Simulation summary

Formula & Symmetry & Case & Theory & Remark & Result \\
\hline
Ba2O6TiZr & P4mm & Nb atom occupying a Zr lattice site (NbZr), 1 out of 4 & r2SCAN+D3(BJ) & - & energy of substitution 2.5 eV \\
Mo2NbTa3 & P4/mmm & - & PET-OMat-S (machine-learned potential) & - & second-order elastic constant C44 36.78 GPa; Hill-averaged Poisson ratio 0.393; polycrystalline P-wave velocity 4.500 km/s; polycrystalline shear wave velocity 1.889 km/s; elastic Debye temperature θD 245.9 K \\
CoHf6In2 & P-62m & - & PET-OMat-S (machine-learned potential) & - & second-order elastic constant C44 65.28 GPa; highest phonon frequency at q = 0 for the cell used in the calculation 217.7 cm^-1; Hill-averaged Poisson ratio 0.289; polycrystalline P-wave velocity 3.762 km/s; polycrystalline shear wave velocity 2.049 km/s; elastic Debye temperature θD 247.0 K \\
(100) Cu2Si2Zr surface & I4/mmm & 7.4 Å thick layer & r²SCAN & - & DOS within ~0.2 eV of EF 0.532 states/eV per atom \\
NbWS4 & R3m & neutral S vacancy (site 7 of 8), 36-atom cell & HSE06+D3(BJ) & - & DOS within ~0.4 eV of EF 0.325 states/eV per atom \\
(010) CMgN2 surface & Pnma & 6.5 Å thick layer & HSE & - & computed Eg (direct) 5.055 eV \\
BaLa2Mg3 & P4/mmm & - & optB88-vdW & - & DOS within ~0.4 eV of EF 1.002 states/eV per atom \\
(110) F3InTl surface & C2/m & 8.4 Å thick layer & GGA-PBEsol & - & electron affinity (EA) 3.5 eV \\
BeHg4MgS6 & Cm & - & TPSS & - & E_form -0.5 eV/atom \\
(11-20) Co3Fe surface & R-3m & 3.7 Å thick layer & GGA-PBEsol & - & net spin moment 2.0 μB per atom \\
Al3CuLa2 & P63/mmc & neutral Al vacancy (VAl), simulation box of 36 atoms & GGA-PBEsol & - & DOS within ~0.4 eV of EF 0.614 states/eV per atom \\
CdF7TlZr & Cmcm & neutral F vacancy (VF) (site 4 of 4), simulation box of 40 atoms & HSE & - & total magnetization of the cell 1 μB \\
(100) CoPt3 surface & I4/mmm & 3.8 Å thick layer & r2SCAN+rVV10 & - & net spin moment 0.8 μB per atom \\
As3Sc8SeTe3 & R-3m & neutral H interstitial defect (H(i)), simulation box of 30 atoms & r²SCAN & - & largest host-atom relaxation distance 0.185 Å \\
Hf2S8SnV & P2/m & - & r²SCAN & - & max. atomic spin moment ms 1.089 μB \\
CN7Ti7V & R3m & - & PET-MAD-S 1.6 (machine-learned potential) & - & E_form -1.8 eV/atom \\
Al & I4/mmm & substitutional vanadium, 1 out of 36 & r²SCAN & - & unit-cell parameter a 2.826 Å; cell parameter along the c axis 3.953 Å; avg. dopant–NN distance (12 neighbors) 2.767 Å; per-atom volume change ΔV/V0 -0.813 % \\
Hf2OZr2 & P4/mmm & neutral Hf vacancy (VHf) (12-fold site), simulation box of 40 atoms & r2SCAN+SOC & - & DOS within ~0.4 eV of EF 0.755 states/eV per atom \\
Ba3O9Ta2Zr & P4/mmm & S atom occupying an O lattice site (SO) (site 2 of 4), 1 out of 18 & HSE & - & energy of substitution 3.6 eV \\
AtFRa & P4/nmm & - & mBEEF & - & hole effective mass (harmonic mean over directions) 0.880 m₀ \\
Rh2Ni3 & - & (0001) film, about 10 Å thick ({111} on the underlying cubic axes), with Co for the outermost Ni & PBEsol+SOC & - & computed band-gap energy 0.0 eV \\
(001) AuHfIn surface & Cmcm & 8.4 Å thick layer & r²SCAN & - & DOS within ~0.2 eV of EF 0.462 states/eV per atom \\
BrS11Ta6 & P31m & short dopant–dopant distance & OFR2 & doubtful: it includes the strain energy of another functional's geometry & E(pair) − E(isolated defects) 0.134 eV \\
GaNiV4 & Cmmm & - & GGA-PBEsol & - & mean atomic volume 13 Å³/atom \\